monoclinic Pt₂Ni₃CuAl₆ (Cm), Ag atom occupying a Pt lattice site (next to 8 Al, 1 Cu, 4 Ni and 1 Pt), 1 out of 6
functional: OFR2
DOS near EF (about ±0.4 eV): 0.299 states/eV per atom

ScSnO2 (R-3m), As substituting for Sn, 1 in 7
functional: r²SCAN+rVV10
DOS near EF (about ±0.4 eV): 0.130 states/eV per atom